Calculated properties

1. monoclinic In3Ga3AsSb5 [Cm, monoclinic]: DFT-PBE ΔHf -0.2 eV per atom
2. tetragonal CdHgSnSe4 [I-4, tetragonal]: PET-OMat-S (machine-learned potential) compression modulus 24 GPa